low-density non-crystalline InGaZnO$_4$ (mass density 4.75 g/cm³), O atom (neighbours Zn at 1.94 Å (which has 4 O), Zn at 1.95 Å (4 O), In at 2.03 Å (5 O); 2.83 Å from the defect) at an O vacancy holding one H (charge -1; as H on metal; the missing O was bonded to 1 In, 1 Ga and 1 Zn; nearest metals Zn at 1.6 Å, Ga at 2.0 Å, In at 2.5 Å, Ga at 3.2 Å and Zn at 3.7 Å) / HSE06 ΔSCF on r2SCAN geometries (remark: not checked against measurements; a learned potential made the glass; metals trap two of the electrons, and in HSE06 such forms are almost never as stable as charge +1; without the cell's charged background, about 0.2 eV higher per unit of positive charge) / core-level O 1s binding-energy shift (relative to its element's mean in the defect-free film): -1.03 eV
F on O's site in amorphous Ga-Zn oxide (Ga:Zn = 1:2), at an O site originally bonded to Zn at 1.90 Å, Zn at 1.92 Å, Zn at 1.95 Å, Zn at 2.04 Å / r²SCAN (remark: a learned potential made the glass; not checked against measurements; one site in one model) / reaction energy of filling the O vacancy (negative if favourable) (from ½F2, charge 0 when empty and +1 when filled, Fermi level at the conduction band minimum): -4.21 eV / reaction energy of filling the O vacancy (negative if favourable) (from ½F2, charge +2 when empty and +1 when filled, Fermi level at the conduction band minimum): -4.44 eV
the gas-phase reaction Se(SiMe3)Cl → SeCl + SiMe3 / a collision-limit estimate on ωB97M-V//PBE0-D3(BJ) (remark: not checked against measurements) / log10 of an upper bound on the high-pressure rate constant in s⁻¹ (200 °C): -18.4 / log10 of an upper bound on the high-pressure rate constant in s⁻¹ (300 °C): -12.0 / log10 of an upper bound on the high-pressure rate constant in s⁻¹ (400 °C): -7.6
the gas-phase dissociative electron attachment e⁻ + CMe4 → tBu⁻ + CH3, parent molecule: neopentane / B2GP-PLYP-D3(BJ)//ωB97X-D3(BJ) (remark: not checked against measurements) / thermochemical threshold energy at 0 K: 3.70 eV
amorphous ternary oxide containing gallium and zinc in a mole ratio of 5 to 1, Ga atom (neighbours O at 1.84, 1.86, 1.86 and 1.86 Å; nearest metal Ga at 2.75 Å; 4.21 Å from the defect) at an O vacancy holding one H (charge 0; as H on metal; the missing O was bonded to 3 Ga; nearest metals Ga at 1.6 Å, Ga at 1.7 Å, Ga at 1.9 Å, Zn at 3.2 Å and Ga at 3.3 Å) / LAK on r2SCAN geometries (remark: not checked against measurements; a learned potential made the glass; the isotropic part lacks core polarization; this form is never the stable one in HSE06) / isotropic ⁶⁹Ga hyperfine coupling: 63.4 MHz / principal ⁶⁹Ga hyperfine value (smallest in size): 61.1 MHz / principal ⁶⁹Ga hyperfine value (middle in size): 61.2 MHz / principal ⁶⁹Ga hyperfine value (largest in size): 67.7 MHz
H$_2$O(ads) → OH(ads) + H(ads) on Si-terminated tetragonal WSi$_2$(112) / r2SCAN+rVV10//rev-vdW-DF2 (remark: not checked against measurements) / reaction energy (each species adsorbed separately): -1.64 eV
C (carbon) (space group Fd-3m), native C interstitial, charge -1, spin 1/2, about C2v symmetry, nucleus: C with 4 C at 1.41 to 1.58 Å, 1.41 Å from the atom with the most spin, mean of 2 alike / PBEsol on HSE06 geometries / isotropic ¹³C hyperfine coupling a: -6.05 MHz / axial ¹³C hyperfine coupling b (A∥ = a + 2b): -1.35 MHz / net spin on the atom (in its Voronoi cell): 0.012 electrons
pair of neutral Ne and Os atoms in vacuum, lowest electronic state found, the interaction energy over the bare nuclei's repulsion / scalar-relativistic r2SCAN (remark: not checked against measurements; lacks spin-orbit coupling, which matters here) / screening function (1.5 Å apart): 0.00121 / screening function (1.6 Å apart): 0.000869 / screening function (1.8 Å apart): 0.000432 / screening function (2 Å apart): 0.000214 / screening function (2.2 Å apart): 0.000108 / screening function (2.4 Å apart): 5.43e-05
hydroxylated α-Al$_2$O$_3$(0001) slab bearing 15.3 bridging OH per square nanometer of surface, band of the antisymmetric C-H stretch of CH3 bonded to N (the higher in wavenumber of 2 such; 2 modes per cell) at the reacting site after the step O-H* + SiMe2(NMe2)2 → O-SiMe2(NMe2)* + HNMe2, 1.4 nm² cell / rev-vdW-DF2 (remark: the product may have lower forms) / mean length of the stretching bonds: 1.100 Å
gas-phase reaction Al(dmap)(CH3)2 → Al(CH3N(CH3)CH2CH(CH2)O)(CH3) + CH4, dmap: 1-dimethylamino-2-propoxide / transition-state theory on CCSD(T)//PBE0-D3(BJ) with Lindemann falloff (remark: the same calculation in ωB97M-V missed its lab check on main-group rates) / log10 of the rate constant in s⁻¹ (300 °C, in 100 Pa of N2): -13.8
ZrSi$_2$ (zirconium disilicide) (space group Cmcm), exchange of a host Si atom with a neighboring Si vacancy, 2.39 Å jump with fractional vector 0, -0.1, -0.5, from the 4c Si site whose nearest neighbor is Si at 2.39 Å to an equivalent one / PBEsol + a wind-force scattering model (remark: the same calculation in r2SCAN missed its lab check; the calculated sign isn't robust; its sign is often wrong in transition metals) / electron-wind coefficient K, the wind's effective charge times the resistivity (negative if pushed along the electron flow) (current along the jump): -22 μΩ cm
a-Si$_3$N$_4$ surface bearing 4.3 NH$_2$ groups and 4.3 NH groups per nm², reaction C4H11O3Si* + H* → C4H10 + H2O3Si* at a full inhibitor layer of butyltrihydroxysilane (bound by Si(nBu)(OH)3 + NH2* → SiC4H11O3* + NH3; 3.4 per nm²), 1.16 nm² cell / r2SCAN+rVV10 (remark: one patch of a glass that a learned potential made; the slab has a lower form) / Bader charge of the reacting N atom at the transition state: -1.85 e / Bader charge of the reacting H atom at the transition state: 0.40 e / Bader charge of the reacting Si atom at the transition state: 3.24 e / Bader charge of the reacting C atom at the transition state: -0.52 e
dissociation of adsorbed CH$_3$CH$_2$CHC into CH$_3$CHCHC* and H* on Al-terminated RuAl(100) / rev-vdW-DF2 (remark: this method missed its lab check) / activation barrier from the adsorbed reactant: 1.04 eV
gas-phase dissociative electron attachment e⁻ + Ta(NEt)H3 → TaH3 + NEt⁻ / CCSD(T)//ωB97X-D3(BJ) (remark: not checked against measurements; spin-contaminated) / thermochemical threshold energy at 0 K: 6.53 eV
surface step CH$_3$N(CH$_2$)CH$_2$* + O* → CH$_3$N(CH)CH$_2$* + OH* on the (110) face of molybdenum / RPBE//rev-vdW-DF2 / activation barrier from the separately adsorbed reactants: 1.38 eV
one Ta atom on a free-standing octahedral (1T) HfSe$_2$ monolayer missing one Se atom from the upper face and a nearest Se atom from the lower face / HSE06+rVV10 on r2SCAN+rVV10 geometries (remark: not checked against measurements; the empty opening is metastable) / barrier to pass through the sheet from where it lands: 1.46 eV